Calculated properties

[r2SCAN] TiC (space group Fm-3m), Ar trapped at a vacancy of Ti (remark: not checked against measurements; the lowest interstitial has a host atom off its site, which may take a high barrier to reach; the lone vacancy reconstructs, with host C displaced off the lattice sites): common logarithm of the vacancy content per matrix atom that puts half of the Ar in Ar–vacancy complexes at 100 °C = -63.0, common logarithm of the vacancy content per matrix atom that puts half of the Ar in Ar–vacancy complexes at 400 °C = -34.7, common logarithm of the vacancy content per matrix atom that puts half of the Ar in Ar–vacancy complexes at 800 °C = -21.5
[RPBE on rescaled r2SCAN geometries] Pt (space group Fm-3m), Ar trapped at a vacancy (remark: not checked against measurements; run without spin, though r2SCAN would give the crystal moments; the small cell strains the interstitial, raising its energy): common logarithm of the vacancy content per matrix atom that puts half of the Ar in Ar–vacancy complexes at 100 °C = -64.5, common logarithm of the vacancy content per matrix atom that puts half of the Ar in Ar–vacancy complexes at 400 °C = -35.3, common logarithm of the vacancy content per matrix atom that puts half of the Ar in Ar–vacancy complexes at 800 °C = -21.8
[r2SCAN+rVV10 on rescaled r2SCAN geometries] Ni2Si (space group Pnma), Ar trapped at a vacancy of Si (remark: not checked against measurements; the whole cell distorts with the interstitial, so it may depend much on the cell's size; the small cell strains the interstitial, raising its energy): common logarithm of the vacancy content per matrix atom that puts half of the Ar in Ar–vacancy complexes at 100 °C = -69.2, common logarithm of the vacancy content per matrix atom that puts half of the Ar in Ar–vacancy complexes at 400 °C = -38.4, common logarithm of the vacancy content per matrix atom that puts half of the Ar in Ar–vacancy complexes at 800 °C = -24.1
[r2SCAN+rVV10 on rescaled r2SCAN geometries] OsAl (space group Pm-3m, No. 221), one Ar atom captured by the Al monovacancy (remark: not checked against measurements; the small cell strains the interstitial, raising its energy; the lone vacancy reconstructs, with one Os atom moved from its own site to a site of Al): common logarithm of the vacancy content per matrix atom that puts half of the Ar in Ar–vacancy complexes at 100 °C = -86.2, common logarithm of the vacancy content per matrix atom that puts half of the Ar in Ar–vacancy complexes at 400 °C = -47.6, common logarithm of the vacancy content per matrix atom that puts half of the Ar in Ar–vacancy complexes at 800 °C = -29.7